With r2SCAN with the coupling to phonons, we obtain for TaPdPt₂ [Pmmn, No. 59] an electronic specific heat coefficient γ calculated with r2SCAN of 5.10 mJ/(mol K²).
Calculations on Ge5Si7As2 [P3m1] (temperature: 300) with HSE06+D3 yield a κL,c (300 K, BTE, HSE06) of 7.61 W/m-K.
With Boltzmann equation in r2SCAN, we obtain for CaZnGaSi5As2 [P-3m1] (temperature: 300) a lattice thermal conductivity (κxx + κyy + κzz)/3 at 300 K (r2SCAN, BTE) of 12.17 W/m-K, a smallest principal value of the lattice thermal conductivity tensor at 300 K calculated with the r²SCAN functional of 3.02 W/m-K, a κL,max/κL,min (r2SCAN, 300 K) of 5.5, a mean phonon Γ/ω (r2SCAN, 300 K) of 0.9 % and a coherence fraction κC/(κP + κC) at 300 K from r2SCAN BTE calculations of 3.03 %.
With Meep, on r2SCAN+rVV10 with the gap of HSE06, we obtain for Pt2ThSe4 [Cc] a wire-grid PER at 248 nm of 36.2 dB and a transmittance of the wire-grid polariser at a wavelength of 248 nm of 43 %.
With Boltzmann equation in r2SCAN+U, we obtain for K2BaNi3O6 [P-1] (temperature: 300) an average phonon linewidth-to-frequency ratio at 300 K from the Boltzmann transport equation with r2SCAN+U of 2.03 % and a relative contribution of phonon coherences to the lattice thermal conductivity at 300 K (BTE, r2SCAN+U) of 14.17 %.
Calculations on BNSO₅F₂ [P1, No. 1] with rev-vdW-DF2 yield an atomic volume of 12.8 A^3/atom.
With DFT-r2SCAN, we obtain for NiFe₂Al₂Te₃ [P-3m1, No. 164] an atomic volume of 23.3 A^3/atom.
With DFT-r2SCAN, we obtain for NaCa3Y4Ir16 [P-43m] (remark: the magnetic order is undecided) a magnetic moment per atom of 0.07 μB/atom.
Calculations on AcTa₂O₆ [Cmcm, No. 63] with r2SCAN+rVV10 yield a ΔEf of -3.33 eV atom⁻¹.
With r2SCAN+rVV10, we obtain for CsGa₃S₅ [P2₁/c, No. 14] a ρ of 3.57 g/cc, an energy relative to competing phases of -27 meV/atom and a cohesion energy of 3.86 eV atom⁻¹.
Calculations on CuPt-ordered In₀.₅Al₀.₅P [R3m, No. 160] (bands: hse06, direction: fastest, kelvin: 300, field: 20, length: 50) with ensemble Monte Carlo (on r2SCAN's valleys corrected by HSE06) yield a maximum electron drift velocity of 1.32 10⁷ cm/s, a field strength at which the electron drift velocity rises to 90% of its maximum of 56 kV/cm, a (v_peak − vd(2E_peak))/v_peak for electrons of 15 %, a v_drift (electrons, F = 20 kV/cm) of 0.70 10⁷ cm/s, an electron ⟨E⟩ at 20 kV/cm of 0.050 eV and a transient electron drift velocity averaged over the initial 50 nm at 20 kV/cm of 0.60 10⁷ cm/s.
Calculations on PbBi3 [R-3m] with r2SCAN+rVV10 yield a degree of current spin polarization (negative when minority-spin dominated) of 0.00 %, a √⟨v_F²⟩ of 6.72 10⁵ m/s, a minimum plasma frequency over all directions of 3.99 eV, a ρ × λ of 21.7 10⁻¹⁶ Ω m², a resistivity–mean free path product along the most favorable axis of 19.5 10⁻¹⁶ Ω m² and a highest ρλ among the transport axes of 23.0 10⁻¹⁶ Ω m².
Calculations on Ca₂Ge₃O₈ [C2/m, No. 12] (temperature: 300) with DFT-r2SCAN yield a LTC in the direction of easiest heat flow at 300 K from the phonon Boltzmann equation at the r2SCAN level of 10.15 W/m-K, a directionally averaged lattice thermal conductivity κl at 300 K for a monoisotopic composition (Peierls–Boltzmann equation, r2SCAN) of 7.66 W/m-K, a r2SCAN BTE 4ph share of heat-carrying phonon scattering at T = 300 K of 6.0 %, a thermal-conductivity-weighted median phonon mean free path at 300 K from r2SCAN BTE calculations of 42.1 nm, a lattice thermal conductivity κa at 300 K from r2SCAN BTE calculations of 7.36 W/m-K and a b-axis κl at T = 300 K obtained by solving the BTE with the r²SCAN functional of 5.96 W/m-K.
Calculations on Li₂HfWN₄ [Pc, No. 7] with DFT-r2SCAN yield a maximum electromechanical coupling coefficient k_t² of 23.3 %, a piezoelectric charge coefficient d33 along the direction of its maximum of 22.5 pC/N, a highest longitudinal piezoelectric stress constant of 3.05 C/m2, a maximum e31,f of 1.57 C/m2, a largest g33 over all crystal orientations of 95.4 mV m/N and a maximum energy harvesting figure of merit e31,f²/ε of 15.1 GPa.
Calculations on Sc₄C₃ [I-43d, No. 220] with a thermal average over PBEsol's bands (fitted to HSE06's, with spin-orbit coupling) yield a valence-band conductivity effective mass based on HSE06 bands of 0.235 m_e.
Calculations on Ba₃SrCa₃ [R3, No. 146] with r2SCAN, from the Fermi surface yield an average plasma frequency ωp of 0.76 eV.